Computed values

1. Cs2KRhCl6(110) slab in No. 225, 14.9 Å slab: HSE06 hybrid DFT surface energy 0.20 J m-2